First-principles data

Formula & Space group & Theory & 6s-projected electron count per Tl site in the occupied bands & Occupied Tl 6s band centre relative to the VBM [eV] & 6p-projected electron count per Tl site in the occupied bands & 6d-projected electron count per Pu site in the occupied bands & 5f-projected electron count per Pu site in the occupied bands & Occupied Pu 5f band centre relative to the VBM [eV] \\
\hline
Tl2PuBr6 & P-31m & r2SCAN+rVV10 & 2.0 & -3.45 & 0.8 & 2.3 & 5.0 & -1.54 \\